First-principles data

Formula & Space group & Case & Functional & Remark & Result \\
\hline
bare NiSi (010) substrate (Pnma axes, b < a, c) & - & surface Ni atom (bonded to 5 Si, and to Al of the adsorbate; 0.2 Å below the adsorbate-free surface's top heavy atom) beside intact adsorbed AlMe2(OiPr), coverage 0.44 per nm² & RPBE ΔSCF on r2SCAN+rVV10 geometries & its lab check passed, but had no case like this; the thin slab distorts; the surface is metastable, as it has a lower form; its calibration, in a metal, may not carry over; at best metastable, as a reacted form is lower & Ni 2p3/2 core-level binding energy (CLBE, Fermi-level reference, aligned to one measured peak) 853.42 eV \\
In(acac)3 adsorbed on hydroxylated bixbyite In2O3(111), with 3.4 bridging OH per nm² & - & coverage 0.56 per nm², intact & r2SCAN+rVV10 & partly dissociated, with a bond stretched by over 18%; a bond of the surface opens & net Bader charge of the adsorbate -0.10 e; E$_{vac}$(after adsorption) − E$_{vac}$(before adsorption) -0.31 eV \\
gaseous CHBr2 & - & name: dibromomethyl radical & binary-encounter-Bethe (BEB) theory on G0W0 levels//ωB97X-D3(BJ) & not checked against measurements & k$_{ion}$ (Maxwellian electrons, k$_{BT}$ = 2 eV) 3.9e-16 m³/s; k$_{ion}$ (Maxwellian electrons, k$_{BT}$ = 3 eV) 3e-15 m³/s; k$_{ion}$ (Maxwellian electrons, k$_{BT}$ = 5 eV) 1.8e-14 m³/s; k$_{ion}$ (Maxwellian electrons, k$_{BT}$ = 10 eV) 8.6e-14 m³/s \\
sphalerite-type Zn$_{0.67}$Mg$_{0.33}$O with Sc occupying 4.17% of the cation sublattice and compensating vacancies occupying 2.08% of it & - & stress-free, one quasi-random Zn29Mg16Sc2O48 cell & LDA & not checked against measurements & E − E$_{wz}$ 39.7 meV per formula unit \\
interstitial O near the interface of amorphous SiO2 on amorphous InGaZnO4 & - & 3.7 Å into the amorphous InGaZnO4 from interface 1, bonded to 1 O at charge +2, bonded to 2 Ga + 1 In at charge -2, Fermi level at the VBM of amorphous InGaZnO4, against O2 molecules & HSE & one site in one model; includes a wider rearrangement of the stack; not converged with the cell's size; its depth differs with its charge; not checked against measurements & defect formation energy in charge state +2 -2.07 eV; defect formation energy in charge state -2 5.21 eV \\
clean monoclinic HfO$_2$(001) slab & - & F atom (in F4Mo; bonded to Mo; F-Mo 1.80 Å) of reacted MoF6 (split into F4Mo (on Hf and O) and 2 × F (on Hf)), coverage 0.95 per nm² & HSE06 ΔSCF on r2SCAN+rVV10 geometries & not checked against measurements; the surface is metastable, as it has a lower form; other products may be lower; less sure, as electrons probably drifted into a level that the hole pulls down & F 1s core-electron binding energy shift (ΔCEBE) relative to F bound to Mo in an isolated MoF$_6$ molecule -1.37 eV \\
initially bare cubic TaN(100), after replacing 5.2 N per nm² by 3 Cl each & - & removal of one surface atom as Ta(g), 0.77 nm² cell & rev-vdW-DF2//r2SCAN+rVV10 & not checked against measurements; a rebuilt layer, which a real surface needn't reach; an upper bound; r2SCAN+rVV10's magnetism here may be an artefact; the slab may be too thin; the starting surface has a lower form & E$_{rem}$, lowest value among the sites found, any ligands sourced from the surface 9.66 eV \\
Br-precovered Mo(321) (6.3 Br per nm²) with adsorbed N$_2$H$_4$ & - & 1.11 nm² cell & rev-vdW-DF2 & this method missed its lab check on clean surfaces & adsorption energy E$_{ads}$ (negative = bound) -1.52 eV; ΔE$_{ads}$ relative to the clean surface (positive = weaker adsorption) 0.35 eV \\
Ge vacancy near the interface of coherently strained Ge on Si(001) & - & 5.1 Å into the Ge from interface 1, at a site bonded to 4 Ge & TASK & one site in one model; one charge is only metastable; the same calculation in HSE06 missed its lab check & (0/-1) charge transition level above the Ge VBM -0.03 eV \\
an N vacancy with added H near the interface of HfO2 on GaN(0001) & - & 1.5 Å into the GaN from interface 1, the Ga face, (0001), of GaN against HfO2 & r²SCAN & one site in one model; the defect moves or rebonds away from this site; includes a wider rearrangement of the stack; the passivant doesn't stay bonded at the defect; its depth differs with its charge; not checked against measurements & E$_{bind}$(H) referenced to H interstitial 5.1 Å deep in GaN, E$_F$ at valence-band maximum of GaN, positive for binding 1.38 eV; ΔE$_b$ (positive if bound) with respect to H_i 5.1 Å deep in the GaN, E$_F$ at midgap(GaN) 1.16 eV \\
one Be interstitial in carbon-doped oxide (SiCOH) with one in four bridges being CH$_2$ & - & charge 0, mean over cells' lowest sites & PBEsol on r2SCAN geometries & not checked against measurements; the glass is a bond-switching model & formation energy in the Be-rich limit (bulk Be reference) 1.00 eV; solution energy referenced to the isolated Be atom -2.98 eV \\
dissociation of H from adsorbed AlH$_2$(N(CH$_3$)$_2$), leaving AlH(N(CH$_3$)$_2$)* with H* also adsorbed, on the Al-terminated (10$\bar{1}$1) facet of Ni$_2$Al$_3$ & - & - & harmonic transition-state theory on r2SCAN+rVV10//rev-vdW-DF2 & the same calculation in rev-vdW-DF2 missed its lab check on barriers & log10(k$_f$/s⁻¹) at 200 °C 7.7; log10(k$_f$/s⁻¹) at 300 °C 8.7; log10(k$_f$/s⁻¹) at 400 °C 9.4; log₁₀(k_−1/s⁻¹), reverse step, per site with θ = 1 for each reacting adsorbate, T = 300 °C 8.5; log10 of the reactive uptake coefficient per gas-surface collision at T = 300 °C 0.0 \\
monoclinic (P21/c) Hf0.5Zr0.5O2 with La on 6.25% of the cation sites and W on 3.12% of the cation sites & - & stress-free, one quasi-random Zr15Hf14La2WO64 cell & HSE & not checked against measurements & calculated E$_g$ (counting any defect levels) 4.1 eV \\
reaction 1/2 [Cu(iPr-amd)]2(g) + 1/2 N2O(g) → Cu(s) + CH3CH(CH3)NC(CH3)NC(CH3)CH3(g) + 1/2 N2(g) + 1/2 H2O(g) & - & iPr-amd: N,N'-diisopropylacetamidinate & ωB97M(2) with measured sublimation enthalpies & the same calculation in ωB97M-V missed its lab check & enthalpy of reaction at 298 K -0.81 eV \\
amorphous GaZnO_x (Ga/Zn = 2/1) & - & O atom (bonded to 1 Ga and 2 Zn; 2.50 Å from the defect) at interstitial H (charge -1; as H on metal; nearest metals Ga at 1.7 Å, Zn at 1.8 Å, Ga at 2.2 Å, Zn at 3.0 Å and Ga at 3.1 Å) & LAK on r2SCAN geometries & such values missed their lab check; a learned potential made the glass; usually not the lowest form at this charge; the sign means little, as η is near 1 & ¹⁷O quadrupolar coupling constant C_Q -4.60 MHz \\
amorphous InZnO_x (In/Zn = 2/1) & - & O atom (bonded to 4 In; 3.84 Å from the defect) at an O vacancy with one H 4.4 Å away (charge -1; as H on metal; the missing O was bonded to 2 In and 2 Zn; the metals nearest to the vacant site are In at 1.8 Å, In at 2.0 Å, Zn at 2.2 Å, Zn at 3.2 Å and In at 3.5 Å) & r²SCAN & such values missed their lab check; a learned potential made the glass; the structure isn't a minimum in HSE06; it may ionize in a larger cell; metals trap two of the electrons, and in HSE06 such forms are almost never as stable as charge +1 & ¹⁷O quadrupolar coupling constant C_Q -2.79 MHz; EFG asymmetry parameter η 0.62 \\
Si(110), with one H on each top Si atom & - & etch step (*Si)(*SiH)SiCl2 + HCl(g) → (*Si)SiCl3 + *SiH2 (HCl breaking the Si-Si chain bond; once the site has reacted with 1 HCl), 1.25 nm² cell & HSE06-D3(BJ)//r2SCAN+rVV10 with a ωB97M-V cluster correction & r2SCAN+rVV10 missed its lab check on barriers & forward barrier from the adsorbed state 1.92 eV \\
Ga on Nb's site in amorphous NbN & - & mean over sites & RPBE on r2SCAN geometries & not checked against measurements; a learned potential made the glass; some hops end in hardly any well; some hops differ from the host atom's; only 2 sites gave a value; sites were chosen for an easy hop of the host's atom & difference in vacancy-mediated diffusion activation energy from Nb self-diffusion, taken as barrier difference less vacancy binding energy -1.27 eV \\
cubic zinc-blende AlN with 25% of the cations substituted by Be and 25% by Hf & - & stress-free, one quasi-random Al24Be12Hf12N48 cell & LDA & not checked against measurements & unit-cell edge length a 4.390 Å \\
orthorhombic TiSi (titanium monosilicide) & Pnma & gallium diffusion by exchange with a vacancy, on Si's site, paired with a vacancy of Si, axes b < c < a & PBEsol on r2SCAN geometries & not checked against measurements; activation energies built on it missed their lab check & E$_m$ along [100] 2.88 eV; upper bound on the 3D migration barrier 2.98 eV; highest saddle-point energy for solute jumps, relative to the most stable solute–vacancy pair 2.75 eV \\
SiO$_2$ on (001) silicon & - & B on Si's site with added H (charge 0; 3.5 Å into the Si from the interface; nearest its centre are B at 0.7 Å, H at 0.7 Å and Si at 2.3 Å) in a stack & PBEsol on HSE06 geometries & atoms' shifts narrowly missed their lab check; one small model of the interface & change in Si 2p binding energy on introducing the defect (initial-state model, 3-atom average for the lower-valued of 2 kinds of site 2.3 Å from the defect centre) -0.09 eV; defect-induced Si 2p BE shift without final-state effects (one atom 2.3 Å from the defect center, higher signed value of the 2 site types there) 0.63 eV; initial-state shift in the 2p binding energy of one silicon atom caused by the defect centered 3.5 Å away 0.11 eV; initial-state shift in the 1s binding energy of one oxygen atom caused by the defect centered 3.6 Å away 0.07 eV; defect-induced Si 2p BE shift without final-state effects (one atom 3.7 Å from the defect center, lower signed value of the 2 site types there) -0.04 eV; defect-induced Si 2p BE shift without final-state effects (one atom 3.7 Å from the defect center, higher signed value of the 2 site types there) 0.08 eV \\
Si migration along the fcc Al Σ11 (332)[1$\bar{1}$0] symmetric tilt GB & - & - & GGA-PBEsol & the same calculation in r2SCAN missed its lab check & energy of substitutional Si above the most favourable Si configuration there 0.00 eV; energy of the Si_Al–V_Al pair relative to the most stable Si state there 0.39 eV; ΔE$_{int}$ for Si (interstitial or interstitialcy, relative to the most stable Si state there) 0.15 eV \\
a-In–Ga–Zn–O with cation ratio In:Ga:Zn = 1:4:1 & - & Ga atom (neighbours O at 1.89, 1.93, 2.02 and 2.06 Å; H at 1.60 Å; nearest metal In at 3.05 Å; 1.6 Å from the defect) at an O vacancy holding one H (charge +1; as H on metal; the missing O was bonded to 2 Ga; nearest metals Ga at 1.8 Å, Ga at 2.4 Å, Zn at 2.7 Å, Ga at 2.9 Å and Zn at 3.0 Å) & r²SCAN & not checked against measurements; a learned potential made the glass; without the cell's charged background, about 0.2 eV higher per unit of positive charge; with the core hole its sign may differ & initial-state contribution to the Ga 1s binding energy shift from the average over Ga atoms in the defect-free film 0.16 eV; initial-state ΔBE(Ga 1s) vs. the same atom without the defect 0.29 eV \\
Zr–O bond cleavage in ZrF$_3$-OZr(OH)$_3$ (a cluster model of ZrO$_2$) by H$_3$PO$_4$ in aqueous solution & - & 3 further explicit waters, etchant at 1 mol/L, a path on which the metal first binds the new group & B3LYP-D4/C-PCM & this method missed its lab check; the metal has fewer neighbors than in many solids, so may react far more easily than its film; the metal may hold too few waters; ωB97M-V's barriers on metals are below measured ones; forms with a further bridge, which can be much lower, were left out & Gibbs free energy increase at 25 °C between the two points that define the ωB97M-V barrier 52.0 kJ/mol \\